Simulation summary

Crystal, Symmetry, Case, Functional, Result
orthorhombic Ti₂WVSi₄, Pmmm, -, PET-OMAD-S (machine-learned potential), minimum optical phonon frequency ω_min at the Γ point (imaginary modes negative) -98.19 1/cm
rhombohedral ZnSiN₂, R3m, -, MACE-MPA-0+D3(BJ) (machine-learned potential), minimum optical phonon frequency ω_min at the Γ point (imaginary modes negative) 152.4 1/cm
trigonal Hf₃S₅Se, P3m1, -, PBE+D3(BJ), minimum optical phonon frequency ω_min at the Γ point (imaginary modes negative) 21.07 1/cm; mean high-frequency relative permittivity 9.845; long-wavelength index of refraction (isotropic average) 3.138
trigonal Hg₃S₂Se, P3̄m1, lattice parameters set to Pb₃S₂Se values, GGA-PBEsol, minimum optical phonon frequency ω_min at the Γ point (imaginary modes negative) -164.5 1/cm
B32 LiIn, -, -, PET-OMat-S (machine-learned potential), minimum optical phonon frequency ω_min at the Γ point (imaginary modes negative) 113.3 1/cm
LaLuO3, P3m1, -, SevenNet-0 (machine-learned potential), minimum optical phonon frequency ω_min at the Γ point (imaginary modes negative) 88.93 1/cm
Al2SeS, P-6m2, -, DFT-LDA, minimum optical phonon frequency ω_min at the Γ point (imaginary modes negative) 30.20 1/cm
Ir2Sb, Fm-3m, -, AM05, minimum optical phonon frequency ω_min at the Γ point (imaginary modes negative) 154.4 1/cm
rhombohedral ScRuFe₂O₆, R3, -, PET-OMat-S (machine-learned potential), minimum optical phonon frequency ω_min at the Γ point (imaginary modes negative) 172.2 1/cm
monoclinic Ti₇NiSi₈, Pm, -, PET-OMat-S (machine-learned potential), minimum optical phonon frequency ω_min at the Γ point (imaginary modes negative) 70.92 1/cm
tetragonal SiO₂, I4₁/amd, -, non-SCC DFTB (tight binding), minimum optical phonon frequency ω_min at the Γ point (imaginary modes negative) 389.7 1/cm
Ba2NbSnO6, P4/mmm, -, MACE-MPA-0 (machine-learned potential), minimum optical phonon frequency ω_min at the Γ point (imaginary modes negative) 72.44 1/cm